Computed values

crystal	space group	system	method	result
Pd5Pt	P-62m	on the lattice of Pd5Ni	PBEsol	c33 403.3 GPa; c44 48.31 GPa; Poisson's ratio νH in the Hill approximation 0.402; aggregate compressional wave velocity VP 4.929 km/s; aggregate shear-wave velocity VS 1.992 km/s; Debye temperature from elastic constants 278.3 K
Ga2AlAgBa	Imm2	-	r2SCAN	ΔHf -0.38 eV/atom